r²SCAN+rVV10 gives Fe3Al(111) [Fm-3m] on an YGe3(001) [Cmcm] substrate an ideal work of separation (W_sep) of 3.20 J/m², a shortest distance across the interface of 2.39 angstrom and a Φ(film) − Φ(substrate) of -0.31 eV.

r²SCAN+rVV10 gives SrTiO3(100) [Pm-3m] on a Cu2ZnGeSe4(001) [I-42m] substrate an ideal work of separation (W_sep) of 0.92 J/m², a shortest distance across the interface of 1.91 angstrom and a dipole potential step across the interface of 0.04 eV.

r²SCAN+rVV10 gives LaH2(110) [Fm-3m] on an AlInAs2(112) [P-4m2] [zincblende (110)] substrate (remark: this method failed a lab check: work of separation) an ideal work of separation (W_sep) of 1.83 J/m².

r²SCAN+rVV10 gives Pt3Ge(112) [I4/mcm] on a KLaO2(10-14) [R-3m] substrate (remark: this method failed a lab check: work of separation) an ideal work of separation (W_sep) of 1.34 J/m².

r²SCAN+rVV10 predicts that Pm-3m NbRh3(111) on Fd-3m ZrMo2(111) has an ideal work of separation (W_sep) of 5.33 J/m², a shortest distance across the interface of 2.64 angstrom and a Φ(film) − Φ(substrate) of 0.43 eV.

r²SCAN+rVV10 gives the Ir(111)–Ti-terminated Ti2AlC(0001) interface (remark: this method failed its lab check) a separation work of 6.28 J/m², a work of adhesion (limited to the metal's work of cohesion) of 5.81 J/m² and an equilibrium wetting angle θ_eq of 0 °.

r²SCAN+rVV10 gives P-3m1 PtSe2(0001) on P63/mcm Hf5Ge3(10-10) an ideal work of separation (W_sep) of 2.27 J/m², a shortest distance across the interface of 2.56 angstrom and a Φ(film) − Φ(substrate) of 1.12 eV.

r²SCAN+rVV10 predicts that the Ni(001)–OsO2(110) interface has a separation work of 2.81 J/m², a work of adhesion (limited to the metal's work of cohesion) of 2.81 J/m², an equilibrium wetting angle θ_eq of 92 ° and an interfacial spacing d of 1.34 angstrom.

r²SCAN+rVV10 gives ZnTiO3(0001) [R-3] on a ZrS2(0001) [P-3m1] substrate an ideal work of separation (W_sep) of 0.49 J/m², a shortest distance across the interface of 2.51 angstrom and a dipole potential step across the interface of 0.46 eV.

r²SCAN+rVV10 predicts that ZnTe(100) [F-43m] on a Rh2S3(100) [Pbcn] substrate has an ideal work of separation (W_sep) of 1.09 J/m², a shortest distance across the interface of 2.43 angstrom and a dipole potential step across the interface of -0.51 eV.

r²SCAN+rVV10 predicts that Sr2Nb5O9(001) [P4/mmm] on a ZnS(110) [F-43m] substrate (remark: this method failed a lab check: work of separation) has an ideal work of separation (W_sep) of 0.62 J/m².

r²SCAN+rVV10 predicts that P6422 TaSi2(10-11) on I4/m Ga2Te5(100) (remark: this method failed a lab check: work of separation) has an ideal work of separation (W_sep) of 1.25 J/m².

r²SCAN+rVV10 predicts that GeSb2Te4(0001) [R-3m] on a ScCl3(0001) [R-3] substrate has an ideal work of separation (W_sep) of 0.19 J/m², a shortest distance across the interface of 3.66 angstrom and a dipole potential step across the interface of -0.03 eV.

r²SCAN+rVV10 predicts that Pnma PdSi(011) on Fdd2 Sr3P4(010) (remark: this method failed a lab check: work of separation) has an ideal work of separation (W_sep) of 1.24 J/m².

r²SCAN+rVV10 gives CuInTe2(001) [I-42d] on an InGaAs2(100) [P-4m2] [zincblende (110)] substrate an ideal work of separation (W_sep) of 0.85 J/m², a shortest distance across the interface of 2.46 angstrom and a dipole potential step across the interface of 0.80 eV.

r²SCAN+rVV10 gives Pnnm CaBr2(010) on I4/mmm Ca4As2O(001) an ideal work of separation (W_sep) of 0.26 J/m², a shortest distance across the interface of 3.06 angstrom and a dipole potential step across the interface of 1.03 eV.